Simulation summary

omega-phase Ti(11-20), 11.4 Å thick film / PBEsol (remark: doubtful: it includes the strain energy of another functional's geometry) / E_surf: 2.21 J/m^2; vs expt.: Ti (phase not stated): mean surface energy = 1.69 J/m² (at the melting point)
Nb2Ta2Sr5O15 (P-3m1) / PBEsol / me*: 0.71 m_e
VTiS2(010) (Pmc21), 11.6 Å thick film / LDA / near-Fermi-level density of states (DOS, window half-width ≈ 0.2 eV): 0.649 states/eV per atom
Al2TeSe, two-dimensional (2D) nanosheet / LAK (remark: doubtful) / VBM depth below vacuum: 5.79 eV